First-principles data

Ba2TiSnO6 (Fm-3m), N substituting for O, 1 in 24 / r2SCAN+D3(BJ) / total magnetic moment per cell 1 μ_B / maximum atom-resolved spin moment 0.656 μ_B
HfZn₃Ga₃ (R3̄m) / optB88-vdW / DOS within ~0.4 eV of EF 0.278 states/eV per atom
Pb₆Cd₂SeTe₇ (Pm), neutral interstitial O atom (Oᵢ), calculated in a cell of 32 atoms / DFT (r2SCAN) / greatest distance moved by any host atom 0.772 Å
SrY₂F₈ (P4/mmm), F-site O (O_F), 1 out of 24 / DFT (PBEsol) / ΔE_sub 4.04 eV
AgIn₂ (Fm3̄m), neutral Ag monovacancy (V_Ag), calculated in a cell of 24 atoms / BLYP (remark: doubtful) / DOS within ~0.4 eV of EF 0.376 states/eV per atom
Sc9ZrAl2 (P4/mmm), Cd substituting for Al, 1 in 4 / BEEF-vdW / DOS within ~0.4 eV of EF 1.364 states/eV per atom
TiTa₅Pt₂ (P4̄m2), neutral Ta monovacancy (V_Ta) (next to 2 Ti), calculated in a cell of 32 atoms / DFT (PBEsol) / DOS within ~0.4 eV of EF 0.796 states/eV per atom
Zr₂WTiTe₈ (P1̄) / r2SCAN+rVV10 / lattice parameter along the a axis 6.578 Å / unit-cell parameter b 7.617 Å / lattice parameter c 7.756 Å
GaAl₅N₄P₂ (Cm), neutral Al on the P site (Al_P) (site 2 of 2), calculated in a cell of 24 atoms / revTPSS (remark: doubtful) / total magnetic moment per cell 0.125 μ_B / maximum atom-resolved spin moment 0.012 μ_B
CoAu2Zn5 (I4/mmm) / DFT (LDA) / DOS within ~0.2 eV of EF 0.372 states/eV per atom
Co₂Pd₇Ni₅ (P3m1), Ni-site Au (Au_Ni) (site 5 of 5), Au doping level: 6.67% / DFT (r2SCAN) / DOS within ~0.4 eV of EF 1.034 states/eV per atom / spin polarization P close to the Fermi level -63.91 % / total magnetic moment per cell 30.25 μ_B / maximum atom-resolved spin moment 2.212 μ_B
ZrPt6Ag (P4/mmm) / DFT (PBEsol) / calculated band gap Eg 0.00 eV